DFT results

## non-crystalline Ru24W36C40, structure obtained by quenching the liquid
PBEsol results
remark: some light atoms bonded to each other; not fully relaxed; a learned potential made the glass
density d: 13.6 g/cc

## copper dialuminide (I4/mcm, no. 140), niobium atoms randomly occupying aluminum lattice sites, defect-to-lattice-site ratio 6.2:100, corresponding to 9% of the aluminum positions
PBEsol results
crystallographic density D_x: 4.94 g/cc
relative volume difference from the pristine crystal with the same number of sites (uncertain by 0.5 percentage points or more): 0.3 %